Calculated properties

At the RPBE level, a single Ru adatom at a square-microfaceted A step of Ru(0001) whose edge has Ag in every third site (remark: the same calculation in r2SCAN+rVV10 missed its lab check on metal adatoms; the adatom is metastable, as it's lower once it enters or rearranges the surface; the added element's arrangement is assumed) shows an adatom binding energy at the foot of the step, relative to the free atom (negative if bound) of -5.732 eV.